* rhombohedral AuCrF6 (R-3), at T = 300 K: r²SCAN+U frequency below which heat is carried in 100 nm grains (50%) 58 cm-1, frequency below which heat is carried in 100 nm grains (90%) 127 cm-1
* monoclinic K2LiBO3 (C2), at T = 300 K: r²SCAN frequency below which heat is carried in 100 nm grains (50%) 62 cm-1, frequency below which heat is carried in 100 nm grains (90%) 190 cm-1
* orthorhombic Sr3Al2P4 (Pnnm), at T = 600 K: r²SCAN+rVV10 frequency below which heat is carried in 100 nm grains (50%) 66 cm-1, frequency below which heat is carried in 100 nm grains (90%) 218 cm-1
* Cs2SnSe3 (C2/m), at 300 K: r²SCAN+rVV10 frequency below which heat is carried in 100 nm grains (50%) 24 cm-1, frequency below which heat is carried in 100 nm grains (90%) 66 cm-1
* cubic Sc3Al5O12 (Ia-3d), at T = 300 K: r²SCAN frequency below which heat is carried in 100 nm grains (50%) 87 cm-1, frequency below which heat is carried in 100 nm grains (90%) 348 cm-1
* hexagonal Ba3Mn2ScO9 (P63/mmc), at T = 600 K: r²SCAN+U frequency below which heat is carried in 100 nm grains (50%) 60 cm-1, frequency below which heat is carried in 100 nm grains (90%) 231 cm-1
* triclinic Y4Zr3O12 (P-1), at T = 600 K: r²SCAN frequency below which heat is carried in 100 nm grains (50%) 79 cm-1, frequency below which heat is carried in 100 nm grains (90%) 236 cm-1
* Mg2Al4Si5O18 (Cccm), at 600 K: r²SCAN frequency below which heat is carried in 100 nm grains (50%) 76 cm-1, frequency below which heat is carried in 100 nm grains (90%) 312 cm-1
* trigonal Sr3Ga3Ge2NbO14 (P321), at T = 600 K: r²SCAN frequency below which heat is carried in 100 nm grains (50%) 59 cm-1, frequency below which heat is carried in 100 nm grains (90%) 313 cm-1
* trigonal BaTiTeO6 (P312), at T = 300 K: r²SCAN frequency below which heat is carried in 100 nm grains (50%) 68 cm-1, frequency below which heat is carried in 100 nm grains (90%) 220 cm-1
* hexagonal Ba3MnTi2O9 (P63mc), at T = 600 K: r²SCAN+U frequency below which heat is carried in 100 nm grains (50%) 63 cm-1, frequency below which heat is carried in 100 nm grains (90%) 252 cm-1
* trigonal SrSnIrO6 (P-31c), at T = 300 K: r²SCAN frequency below which heat is carried in 100 nm grains (50%) 64 cm-1, frequency below which heat is carried in 100 nm grains (90%) 149 cm-1
* monoclinic MnTi(PO4)2 (P21/m), at T = 300 K: r²SCAN+U frequency below which heat is carried in 100 nm grains (50%) 80 cm-1, frequency below which heat is carried in 100 nm grains (90%) 257 cm-1
* monoclinic AgCdInS3 (Cm), at T = 300 K: r²SCAN+rVV10 frequency below which heat is carried in 100 nm grains (50%) 46 cm-1, frequency below which heat is carried in 100 nm grains (90%) 116 cm-1
* orthorhombic K2LiAlP2 (Ibam), at T = 300 K: r²SCAN frequency below which heat is carried in 100 nm grains (50%) 78 cm-1, frequency below which heat is carried in 100 nm grains (90%) 203 cm-1
* double perovskite Sr2AlTaO6 (Fm-3m), at T = 300 K: r²SCAN frequency below which heat is carried in 100 nm grains (50%) 166 cm-1, frequency below which heat is carried in 100 nm grains (90%) 380 cm-1